Simulation summary

With PBEsol, we obtain for the band of the In-O stretch of OH bonded to In (one mode per cell) at the reacting site after the step In-O-H* + HfCl4 → In-O-HfCl3* + HCl (earlier: InMe3 binds at O-H and loses Me as CH4, then H2O replaces the grafted group's Me with OH, releasing CH4 (twice)) on hydroxylated α-cristobalite SiO<sub>2</sub>(101) (single silanols, 4.9 OH/nm²) (cell area 1.6 nm²) (remark: not checked against measurements; another conformer than in r2SCAN+rVV10; the product may have lower forms; rough, from few k-points) an integrated IR absorption intensity per cell, summed over both in-plane polarisations of 77 km/mol.